{"formula": "rupture of the Si–O linkage of Si(OH)F2-OH by H3PO4 acting together with H3O⁺ in water", "case": "associative reaction path, 1 M etchant as a preformed complex, 3 added explicit waters", "xc": "r2SCAN-D4/SMD//B3LYP-D4", "remark": "this method missed its lab check", "G_rel of the product complex (25 °C, reference: infinitely separated reactants) [kJ mol⁻¹]": 24.9}
{"formula": "In–O bond cleavage in In(OH)2(H2O)-OIn(OH)2(H2O) (a cluster model of In2O3) by Cl⁻ in aqueous solution", "case": "3 additional explicit water molecules, 1 M etchant, pathway in which the metal first binds the incoming group", "xc": "PBE0-D3(BJ)/SMD//B3LYP-D4", "remark": "this method missed its lab check; a structure keeps a stray imaginary mode; includes the metal's uptake of water; the metal may hold too few waters; forms with a further bridge, which can be much lower, were left out", "G_rel of the product complex (25 °C, reference: infinitely separated reactants) [kJ mol⁻¹]": -20.9}
{"formula": "Ti–O bond cleavage in TiF3-OTi(OH)3 (a cluster model of TiO2) by H3PO4 in aqueous solution", "case": "3 additional explicit water molecules, 1 M etchant, pathway in which the metal first binds the incoming group", "xc": "ωB97M-V/SMD//B3LYP-D4", "remark": "this method missed its lab check; includes the metal's uptake of water; the metal may hold too few waters; forms with a further bridge, which can be much lower, were left out", "G_rel of the product complex (25 °C, reference: infinitely separated reactants) [kJ mol⁻¹]": -30.3}
{"formula": "Ga-P hydrolysis step in acidic wet etching of GaP (modeled by the Ga(OH)2(H2O)-PH2 cluster) with aqueous H3O⁺", "case": "1 additional explicit water molecule(s), etchant 1 mol/L, hydrolysis pathway", "xc": "ωB97M-V/C-PCM//B3LYP-D4", "remark": "this method missed its lab check; includes the metal's uptake of water; the metal may hold too few waters; with so few waters the separated reactants lie too high, so the etchant seems too reactive", "G_rel of the product complex (25 °C, reference: infinitely separated reactants) [kJ mol⁻¹]": -26.0}
{"formula": "breaking of the Ge-O bond in a cluster model of SiGe oxide, Ge(OH)3-OSiH3, on reaction with H3PO4 in the aqueous phase", "case": "6 added explicit waters, c(etchant) = 1 mol/L, along the associative path", "xc": "PBE0-D3(BJ)/SMD//B3LYP-D4", "remark": "this method missed its lab check", "G_rel of the product complex (25 °C, reference: infinitely separated reactants) [kJ mol⁻¹]": 24.0}
{"formula": "HF2⁻-mediated Sn–O bond scission in the SnO2 model cluster Sn(OH)3-OSn(OH)3 in water", "case": "3 additional explicit water molecules, 1 M etchant, pathway in which the metal first binds the incoming group", "xc": "PBE0-D3(BJ)/SMD//B3LYP-D4", "remark": "this method missed its lab check; includes the metal's uptake of water; the metal may hold too few waters; forms with a further bridge, which can be much lower, were left out", "G_rel of the product complex (25 °C, reference: infinitely separated reactants) [kJ mol⁻¹]": -109.6}
{"formula": "aqueous Ga-O scission with the HF/H3O⁺ pair as the etchant (GaF2(H2O)-OGa(OH)2(H2O) cluster for Ga2O3)", "case": "3 more waters included explicitly, 1 mol dm⁻³ etchant with its components already associated, metal first takes up the new ligand", "xc": "ωB97M-V/C-PCM//B3LYP-D4", "remark": "this method missed its lab check; includes the metal's uptake of water; the metal may hold too few waters; forms with a further bridge, which can be much lower, were left out", "G_rel of the product complex (25 °C, reference: infinitely separated reactants) [kJ mol⁻¹]": -73.6}
{"formula": "the aqueous cleavage of the Si-O bond of Si(OH)3-OH by water (helped by NH3)", "case": "3 further explicit waters, etchant at 1 mol/L, associative path", "xc": "ωB97M-V/C-PCM//B3LYP-D4", "remark": "this method missed its lab check", "G_rel of the product complex (25 °C, reference: infinitely separated reactants) [kJ mol⁻¹]": 30.2}
{"formula": "reaction of the AlN model cluster Al(OH)2(H2O)-NHAl(OH)2(H2O) with HF2⁻ and NH4⁺ in water that breaks the Al–N bond", "case": "3 more waters included explicitly, 1 mol dm⁻³ etchant with its components already associated, metal first takes up the new ligand", "xc": "LC-ωPBE-D3(BJ)/SMD//B3LYP-D4", "remark": "this method missed its lab check; includes the metal's uptake of water; the metal may hold too few waters; forms with a further bridge, which can be much lower, were left out", "G_rel of the product complex (25 °C, reference: infinitely separated reactants) [kJ mol⁻¹]": -110.1}
{"formula": "OH⁻-mediated Ge–Si bond scission in the SiGe model cluster Ge(SiH3)(OH)2-SiH3 in water", "case": "4 added explicit waters, c(etchant) = 1 mol/L, along the associative path", "xc": "ωB97M-V/SMD//B3LYP-D4", "remark": "this method missed its lab check", "G_rel of the product complex (25 °C, reference: infinitely separated reactants) [kJ mol⁻¹]": -19.9}
{"formula": "Si–N bond cleavage in the silicon nitride cluster model Si(NHSiH3)(NH2)2-NH2 by two HF molecules in aqueous solution", "case": "associative reaction path, 1 M etchant as a preformed complex, 3 added explicit waters", "xc": "ωB97M-V/C-PCM//B3LYP-D4", "remark": "this method missed its lab check", "G_rel of the product complex (25 °C, reference: infinitely separated reactants) [kJ mol⁻¹]": -115.8}
{"formula": "Sn(OH)3-NHSn(OH)3 + HF2⁻ reaction in water (Sn–N cleavage, cluster model of an oxidized Sn nitride surface)", "case": "3 additional explicit water molecules, 1 M etchant, pathway in which the metal first binds the incoming group", "xc": "LC-ωPBE-D3(BJ)/SMD//B3LYP-D4", "remark": "this method missed its lab check; includes the metal's uptake of water; the metal may hold too few waters; forms with a further bridge, which can be much lower, were left out", "G_rel of the product complex (25 °C, reference: infinitely separated reactants) [kJ mol⁻¹]": -169.5}
{"formula": "H2PO4⁻-mediated Si–O bond scission in the SiO2 model cluster Si(OSiH3)(OH)2-OH in water", "case": "3 added explicit waters, c(etchant) = 1 mol/L, along the associative path", "xc": "LC-ωPBE-D3(BJ)/SMD//B3LYP-D4", "remark": "this method missed its lab check", "G_rel of the product complex (25 °C, reference: infinitely separated reactants) [kJ mol⁻¹]": -3.3}
{"formula": "wet-etch step in which aqueous HF cleaves the Si-Si bond of the Si(OH)3-Si(GeH3)3 cluster representing SiGe", "case": "3 added explicit waters, c(etchant) = 1 mol/L, along the associative path", "xc": "r2SCAN-D4/SMD//B3LYP-D4", "remark": "this method missed its lab check", "G_rel of the product complex (25 °C, reference: infinitely separated reactants) [kJ mol⁻¹]": -94.4}
{"formula": "Si(NH2)2(OH)-NH2 + N(CH3)4⁺/OH⁻ reaction in water (Si–N cleavage, silicon nitride cluster model)", "case": "associative reaction path, 1 M etchant as a preformed complex, 3 added explicit waters", "xc": "r2SCAN-D4/SMD//B3LYP-D4", "remark": "this method missed its lab check", "G_rel of the product complex (25 °C, reference: infinitely separated reactants) [kJ mol⁻¹]": -56.5}